DFT results

## ordered SnSe$_{0.75}$Te$_{0.25}$, 2D sheet, biaxial in-plane strain ε = +1.5%
GW (G0W0 from r2SCAN) results
calculated smallest direct gap: 2.252 eV

## InGaCl6 (space group C2)
DFT (LDA) results
lowest optical phonon at the zone centre (negative if imaginary): 70.40 cm⁻¹

## urea (CH4N2O) (space group P-421m)
MGGAC results
hole mass (harmonic mean over directions): 4.838 m_e

## Ag$_3$CsF$_6$ (space group No. 65)
DFT-PBEsol results
energy of formation: -1.43 eV/atom

## RuO$_4$ (space group No. 15), under 3 GPa
rev-vdW-DF2 results
volume: 13.2 Å³/atom

## PdPtFe$_4$ (space group No. 216), +2% [001] uniaxial strain
DFT-PBEsol results
density: 11.76 g/cm³
mean distance to the nearest neighbour: 2.472 Å
shortest distance from Pt to its first shell of neighbours: 2.747 Å
longest distance from Pt to its first shell of neighbours: 2.888 Å
mean transverse strain: -0.632 %

## CrRbSe$_2$ (space group No. 15)
TASK results
net moment: 0.00 μB/atom

## GaFeMnMo (space group No. 216)
DFT-r2SCAN results
lowest optical phonon at the zone centre (negative if imaginary): 171.7 cm⁻¹

## U-Rh-Ga compound URhGa₅ (space group P4/mmm), +1.6% uniaxial strain along [100]
MACE-MPA-0 (machine-learned potential) results
lowest optical phonon at the zone centre (negative if imaginary): 95.59 cm⁻¹

## NiPt$_2$Ta (space group No. 139)
DFT-PBEsol results
density of states within about 0.2 eV of the Fermi level: 0.415 states/eV per atom
mean Fermi velocity: 4.902 10⁵ m/s
shear modulus (Hill average): 125.8 GPa
Young's modulus (Hill average): 328.4 GPa
energy relative to the Pmmn structure: 12.38 meV/atom
Poisson's ratio (Hill average): 0.306

## V2SnO6 (space group P-31m), no spin
LAK results
density of states within about 0.4 eV of the Fermi level: 0.714 states/eV per atom

## VTiGe$_2$Si$_2$ (space group No. 22)
DFT-PBEsol results
calculated band gap: 0.00 eV

## ReTa$_2$ (space group No. 139)
DFT-PBEsol results
elastic Debye temperature: 349.4 K

## PtCo$_2$La$_6$ (space group No. 162)
SOGGA results
volume: 30.1 Å³/atom

## Ru$_3$WZr$_2$Si$_3$ (space group No. 38), under biaxial strain of +3% in the (001) plane
MACE-MPA-0 (machine-learned potential) results
volume: 15.7 Å³/atom

## MoNb$_3$Hf$_2$C$_4$ (space group No. 156)
DFT-PBEsol results
remark: doubtful: the average over energy may be far from the value at the Fermi level itself, and can even change the other way
density of states within about 0.2 eV of the Fermi level: 0.712 states/eV per atom